First-principles data

HSE06 predicts that a substitutional Pd impurity at the Zn site in wurtzite ZnO (charge -1, spin 1/2, about Cs symmetry, nucleus: Zn with 4 O at 1.97 to 1.98 Å, 5.05 Å from the atom with the most spin) has a ⁶⁷Zn electric quadrupole coupling e²qQ/h of 1.27 MHz, an EFG asymmetry (Vxx − Vyy)/Vzz of 0.23, a Voronoi spin population of the atom of 0.002 electrons, a PAW-sphere s spin population of the atom of 0.001 electrons and a Np↑ − Np↓ in the atom's PAW sphere of 0.001 electrons.